Crystal  System  Theory  Remark  Result
amorphous SiO2 with a surface OH density of 4.1 nm⁻²  band of the Si-O stretch of O bonded to Hf and Si (mixed with the motion of the slab's own bonds; Hf-O stretch of O bonded to Hf and Si; one mode per cell) at the reacting site after the step O-H* + HfCl4 → O-HfCl3* + HCl, cell area 1.5 nm²  GGA-PBEsol  one small patch, and a learned potential made the glass; the product may have lower forms  average interatomic distance in the bonds that stretch 1.599 Å
Si(100)-(2×1), with one NH2 and one H on each dimer, and every NH2 on the same side of the row  band of the symmetric C-H stretch of CH3 bonded to Si (3 modes per cell) at the reacting site after the step N-H* + SiMe3(NMe2) → N-SiMe3* + HNMe2, 1.2 nm² cell  r2SCAN+rVV10  the product may have lower forms  average interatomic distance in the bonds that stretch 1.095 Å; bond-projected interatomic force constant in Cartesian coordinates 29.9 eV/Å²